* zinc replacing silicon at a (112)[1$\bar{1}$0] symmetrical tilt boundary in C11b MoSi$_{2}$, 1.22 at/nm² of solute: RPBE (remark: not checked against measurements) most-stable-site segregation energy, bulk MoSi$_{2}$ same-site reference, negative when bound -0.18 eV